1. splitting of adsorbed cyclo[CH(SiI)CHCHCHCH] into surface-bound Cp and SiI fragments on the PtSi(011) slab terminated by silicon (cell edges b < a < c): rev-vdW-DF2 (remark: this method missed its lab check) E_TS − E_IS, with the adsorbed reactant as initial state 0.68 eV
2. H loss from cyclo[CH(CH2CH3)CH2CH2CH2CH2CH2]* to the surface, giving cyclo[C(CH2CH3)CH2CH2CH2CH2CH2]* + H*, on Mo(110): r2SCAN+rVV10//rev-vdW-DF2 (remark: the same calculation in rev-vdW-DF2 missed its lab check) E_TS − E_IS, with the adsorbed reactant as initial state 0.99 eV, E_TS relative to the gas-phase reactant 0.02 eV
3. the reaction CCC(C)O* → CCCC* + O* on Ru(10-11): optB88-vdW//rev-vdW-DF2 (remark: the same calculation in rev-vdW-DF2 missed its lab check) E_TS − E_IS, with the adsorbed reactant as initial state 1.20 eV
4. SiH3OC(CH3)(CHC(CH3)(O))* → acac* + SiH3* on Rh(211), acac: acetylacetonate: rev-vdW-DF2 (remark: this method missed its lab check; a lower, chelated state may have been missed; the path may rise further; it probably has a faster way to split; only an estimate, as no saddle converged; further bonds break past the saddle) E_TS − E_IS, with the adsorbed reactant as initial state 0.16 eV